| formula | symmetry | functional | remark | electron effective mass [m_0] |
|---|---|---|---|---|
| LiRhSe2 | P-3m1 | HSE06 | doubtful | 0.49 |